First-principles data

Task: estimate the one-shot HSE06 on r²SCAN+rVV10 orbitals and geometries result for a free-standing (101) slab of tetragonal (P42/nmc) Hf0.5Zr0.5O2 with 6 cation layers (indexed on a 3.6 × 3.6 × 5.2 Å cell, Hf and Zr in alternate planes, with 2 H2O taken up on each face, doped with 2 La for Hf and 1 O vacancy per 45 Å² cell, dopants in the second cation layer at the face with the higher vacuum level before doping) (remark: not checked against measurements).
Answer: solution energy (taking up hexagonal La2O3 and giving off monoclinic HfO2) -0.272 eV per La

Q: What does r²SCAN+rVV10 give for a polar o-phase (Pca21) HfO2 (100) film with 6 layers of metal ions and vacuum on both sides (1×2 surface cell, polar axis c, bare, 1 La and 1 F replacing Hf and O respectively per 51 Å² cell, dopants one cation layer beneath the surface) (remark: not checked against measurements)?
A: The solution energy (taking up hexagonal La2O3 and HF and giving off monoclinic HfO2 and H2O) is -0.459 eV per La and the change on doping in the vacuum-level step (face near the dopants minus far face) is -0.33 eV.

Task: estimate the LDA on r²SCAN+rVV10 geometries result for a polar o-phase (Pca21) ZrO2 (111) film with 6 layers of metal ions and vacuum on both sides (polar axis c, with 1 × (OH⁻ added on the positive face and H⁺ added on the negative face), doped with 1 La for Zr and 1 interstitial H per 46 Å² cell, dopants in the outermost cation layer at the polarization's positive face) (remark: not checked against measurements).
Answer: solution energy (taking up hexagonal La2O3 and H2O and giving off monoclinic ZrO2) -2.404 eV per La

Task: estimate the r²SCAN on r²SCAN+rVV10 geometries result for a free-standing (110) film of 6 cation layers cut from rutile (P42/mnm) TiO2 (2×1 cell, bare, doped with 2 La for Ti and 1 O vacancy per 38 Å² cell, dopants in the outermost cation layer) (remark: not checked against measurements).
Answer: solution energy (taking up hexagonal La2O3 and giving off rutile TiO2) 0.239 eV per La and change on doping in the vacuum-level step (face near the dopants minus far face) -0.23 eV